{"compound": "amorphous Al2O3 surface bearing 7.2 OH groups per nm²", "system": "MoCl5 adsorbed on a full inhibitor layer of butylsilane (bound by SiH3(nBu) + H* → SiC4H11* + H2; 2.7 per nm²), 1.11 nm² cell, gas at 10 Pa", "method": "transition-state theory on rev-vdW-DF2//r²SCAN+rVV10", "remark": "not checked against measurements; one patch of a glass that a learned potential made; the slab has a lower form; with estimated vibrations", "log10 θ_eq of the intact molecule at 400 °C, neglecting reactions": -8.7}
{"compound": "loss of H⁻ from gaseous GaH2(OH)⁻ to give GaH(OH)", "method": "ωB97M-V//ωB97X-D3(BJ)", "remark": "not checked against measurements", "dissociation energy D_0 [eV]": 2.68}
{"compound": "Pca2_1 ZrO2 (101) slab in vacuum (4 cation layers)", "system": "polar axis c, bare", "method": "r²SCAN+rVV10", "remark": "not checked against measurements", "parent bulk phase energy with the monoclinic (P21/c) bulk set to zero [meV per cation]": 34.8, "difference in vacuum energy level, positively poled face minus negatively poled face [eV]": -0.98}
{"compound": "CH2N(CH2)CHC(CH2)O* fragmentation step giving CH2NCHC(CH2)O* + CH2* on an Cu(111) slab", "method": "r²SCAN+rVV10//rev-vdW-DF2", "remark": "not checked against measurements", "ΔE_rxn (species adsorbed separately) [eV]": 0.45}
{"compound": "Si(100)-(2×1), with one H on each dimer atom", "system": "C atom (in C9H17HfN2; bonded to 3 H and N; one of 4 alike) of the adsorbed product of the step Si-H* + HfCp(NMe2)3 → Si-Hf(C5H5)(NMe2)2* + HNMe2, coverage 0.85 per nm²", "method": "PBEsol ΔSCF on r²SCAN+rVV10 geometries", "remark": "not checked against measurements; the product may have lower forms", "C 1s core-level shift relative to C bonded to 3 H and one N in gas-phase CpHf(NMe2)3 [eV]": -0.05}
{"compound": "m-hafnium dioxide", "system": "Ti interstitial (Ti_i), in its lowest form at each charge", "method": "HSE06", "remark": "not checked against measurements", "transition level (+4/+3) above E_v [eV]": 2.20, "linear pressure coefficient of ε(+4/+3) − E_VBM [meV/GPa]": -28, "pressure dependence of the (+4/+3) level depth below E_C, d(E_C − E_T)/dP [meV/GPa]": 28}
{"compound": "the aqueous equilibrium [CrF5(H2O)]²⁻ + F⁻ ⇌ [CrF6]³⁻ + H2O", "method": "r²SCAN-D4/SMD//B3LYP-D4 with no outer waters", "remark": "the same calculation in ωB97M-V/SMD missed its lab check; the method's mean absolute error on like measurements is 8.8 log units", "binding constant expressed as log10 K at 25 °C": 7.3}
{"compound": "Os", "space_group": "P63/mmc", "system": "free-standing 0.41 nm thick (11-20) film, 3 atomic layers", "method": "PBEsol on rescaled r²SCAN geometries", "remark": "functionals differ widely on its moments", "DOS at E_F [states/(eV atom)]": 1.37}
{"compound": "Al substituting for Si at the Σ5 (310)[001] symmetric tilt grain boundary in fluorite CoSi2", "system": "one solute atom per 0.89 nm²", "method": "RPBE", "remark": "not checked against measurements; the fracture surfaces are metastable; a lower, rearranged form isn't counted; the host has moments that may be an artifact", "solute-induced change in the work of separation per solute atom in the Rice-Wang model, lowest-energy site on either fracture surface (negative = embrittling) [eV]": 0.01}
{"compound": "aqueous-phase [Cr(NH3)2(OH)(H2O)3]2+", "system": "octahedral, quartet", "method": "ωB97M-V/SMD//B3LYP-D4 with no outer waters", "Wiberg bond order of the Cr–NH3 bond": 0.41, "WBO(Cr–OH)": 0.69, "smallest WBI between Cr and a coordinated water molecule": 0.25, "maximum chromium–water bond order (Wiberg)": 0.28}
{"compound": "interstitial O at the coherent interface of C54 TiSi2(001) with O-terminated α-quartz SiO2(0001)", "system": "one solute atom per 0.59 nm², matched at 1:1 surface cells, rotated by 0.1°, SiO2 strained by -2.9% and -3.4%, with a the shortest axis and c the longest", "method": "PBEsol", "remark": "not checked against measurements; an idealized interface, with no sites tried inside the SiO2", "segregation energy of the most favorable segregation site, with respect to an interstitial site in bulk TiSi2 (negative for binding) [eV]": -2.61}
{"compound": "S in place of one Al atom 2.1 Å below the Al/Co-terminated CoAl(110) surface", "method": "r²SCAN+rVV10 on rescaled rev-vdW-DF2 geometries", "remark": "the same calculation in rev-vdW-DF2 missed its lab check on pure metals; the slab may have a lower magnetic state", "S-for-Al substitutional energy with μ(S) = E(H2S, gas) − E(H2, gas) and μ(Al) = E(solid Al) per atom [eV]": 1.86, "energy change on moving the impurity to this site from an equivalent site 4.1 Å below the surface [eV]": -0.96}